First-principles data

Calculations on D1a MoNi4 with DFT-PBEsol yield a c33 of 338.0 GPa, a c44 of 147.8 GPa, a Poisson's ratio (Voigt–Reuss–Hill average) of 0.321, a polycrystalline longitudinal sound velocity of 6.317 km/s, an isotropic aggregate V_S of 3.242 km/s and an elastic Debye temperature θ_D of 482.8 K.

Calculations on arsenic incorporated on the copper sublattice in L12 PtCu3 (substituted fraction x = 1/24) with mTASK yield an electronic density of states near the Fermi level (within about 0.4 eV) of 0.297 states/eV per atom.